First-principles data

Ni₆In₂N (P4/mmm), neutral N interstitial, 36-site supercell, all Δμ = 0 relative to the elemental phases by HSE06 hybrid DFT (remark: doubtful: it includes the strain energy of another functional's geometry) -> formation energy 2.43 eV
ordered NbGa₁.₅Al₁.₅ (P4̄m2), neutral Ga on the Al site (next to 4 Al, 4 Ga and 4 Nb), 32-site supercell, all Δμ = 0 relative to the elemental phases by WC (remark: doubtful: it includes the strain energy of another functional's geometry) -> formation energy 0.22 eV
CaNi₄Al₈ (C2/m), neutral Ca on the Ni site, 26-site supercell, all Δμ = 0 relative to the elemental phases by DFT (PBEsol) -> formation energy 4.50 eV
Pt₂AgS₃ (P3̄m1), neutral S on the Pt site (6-fold site), 36-site supercell, all Δμ = 0 relative to the elemental phases by r2SCAN meta-GGA -> formation energy 2.30 eV
ordered TaW₂.₅Mo₀.₅ (Pbam), neutral W vacancy (site 2 of 3), 32-site supercell, all Δμ = 0 relative to the elemental phases by r2SCAN+SOC -> formation energy 4.93 eV
Ca3ZnAl3Ge2 (P-62m), neutral Ca vacancy, 27-atom cell, from the pure elements by optB86b-vdW (remark: doubtful: it includes the strain energy of another functional's geometry) -> formation energy 2.52 eV
Li9NS3 (Pm-3m), neutral He interstitial, 52-atom cell, from the pure elements by HSE06 hybrid DFT (remark: doubtful: it includes the strain energy of another functional's geometry) -> formation energy 0.79 eV
SnGe₃SeTe₃ (Cm), neutral Te vacancy (next to 4 Ge and 2 Sn), 48-site supercell, all Δμ = 0 relative to the elemental phases by DFT (PBEsol) -> formation energy 1.88 eV
Hf₂ZrTiS₈ (P3m1), neutral Hf vacancy (site 1 of 2), 36-site supercell, all Δμ = 0 relative to the elemental phases by DFT-LDA (remark: doubtful: it includes the strain energy of another functional's geometry) -> formation energy 7.36 eV
MnHgSe₂ (P6₃/mmc), neutral Hg vacancy, 32-site supercell, all Δμ = 0 relative to the elemental phases by MACE-MPA-0 (machine-learned potential) -> formation energy -0.02 eV
InGeBr3 (P-1), neutral Ge vacancy, 30-atom cell, from the pure elements by SevenNet-l3i5 (machine-learned potential) -> formation energy -0.06 eV
Nb₂CrMn (P4/mmm), neutral Mn vacancy, 32-site supercell, all Δμ = 0 relative to the elemental phases by r2SCAN+rVV10 -> formation energy 2.13 eV
Co4Cu (I4/mmm), neutral Cu vacancy, 25-atom cell, Cu-rich by vdW-DF-cx (remark: doubtful: it includes the strain energy of another functional's geometry) -> formation energy 1.80 eV
NbWCo4 (P-3m1), neutral H interstitial, 36-atom cell, from the pure elements by HSE06 hybrid DFT (remark: doubtful: it includes the strain energy of another functional's geometry) -> formation energy 0.00 eV
Pb3SnSSe3 (Pmm2), neutral S interstitial, 32-atom cell, from the pure elements by MS2 (remark: doubtful: it includes the strain energy of another functional's geometry) -> formation energy 0.90 eV
SrZnSbF (P4/nmm), neutral F vacancy, 32-site supercell, all Δμ = 0 relative to the elemental phases by SevenNet-0+D3(BJ) (machine-learned potential) -> formation energy 5.39 eV